GaHf$_2$ (I4/mmm)
functional: rSCAN
remark: doubtful: it includes the strain energy of another functional's geometry
formation energy per atom: -0.4 eV/atom